RPBE on rescaled r2SCAN geometries predicts that a freestanding nanowire (growth direction [2-1-10], diameter 1.08 nm) of Ta2N (tantalum heminitride) in P-3m1, no. 164 (21 atoms per repeat, as Ta14N7) has a largest local magnetic moment on any atom of 0.41 Bohr magnetons, a minimum local magnetic moment (negative if antiparallel to the largest) of -0.26 Bohr magnetons and a net total of the atom-resolved magnetic moments (21-atom cell) of 0.47 Bohr magnetons.
r²SCAN predicts that cleavage along a (0001) plane doped with Cr at Ru sites in Ru (elemental ruthenium) in P63/mmc, no. 194 (3.95 Cr per nm² or 1 per 4 primitive cells of the plane, neutral cell, cut between atomic planes 2.13 Å apart) (remark: r2SCAN probably overstates the clean faces' magnetism) has a max. atomic magnetic moment (rigid opening displacement δ = 2.2 Å) of 2.84 Bohr magnetons and a largest site magnetic moment with the two halves moved rigidly far apart of 2.86 Bohr magnetons.
PBEsol on rescaled r2SCAN geometries predicts that a freestanding nanowire (growth direction [0001], diameter 0.46 nm) of Re (rhenium) in P63/mmc, no. 194 (5 atoms per repeat) (remark: the relaxation wasn't fully converged) has a largest local magnetic moment on any atom of 0.38 Bohr magnetons, a minimum local magnetic moment (negative if antiparallel to the largest) of -0.05 Bohr magnetons and a net total of the atom-resolved magnetic moments (5-atom cell) of 0.74 Bohr magnetons.